bcc Mo Σ13 (431)[-111] symmetric tilt grain boundary containing Ge, one solute atom per 1.01 nm² by r2SCAN (remark: not checked against measurements) => surface segregation energy from a substitutional site in bulk Mo, solute at its most stable site on either fracture surface (negative if bound) -2.09 eV